Calculated properties

baddeleyite (O2Zr), S_O, charge +1, spin 1/2, on the O site with 3 Zr at a mean 2.09 Å, about C1 symmetry, nucleus: S with 2 O at 2.34 to 2.60 Å and 4 Zr at 2.45 to 2.94 Å, part of the defect and with the most spin; PBEsol on HSE06 geometries (remark: this charge is never the stable one); ³³S nuclear quadrupole coupling constant -28.6 MHz; integrated spin magnetization in the atom's Voronoi volume 0.492 electrons
tetragonal rutile O2Sn, S_O, charge +1, spin 1/2, about C2v symmetry, nucleus: S with 3 Sn at 2.36 to 2.40 Å, part of the defect and with the most spin; DD-PBE0 on HSE06 geometries (remark: this charge is never the stable one); ³³S nuclear quadrupole coupling constant -32.4 MHz; integrated spin magnetization in the atom's Voronoi volume 0.776 electrons
C in Fd-3m, S on C's site next to S on C's site, charge -1, spin 1/2, about Cs symmetry, nucleus: S with 5 C at 1.79 to 1.92 Å and 1 S at 2.35 Å, part of the defect, 2.35 Å from the atom with the most spin; DD-PBE0 on HSE06 geometries; ³³S nuclear quadrupole coupling constant 16.3 MHz; integrated spin magnetization in the atom's Voronoi volume 0.020 electrons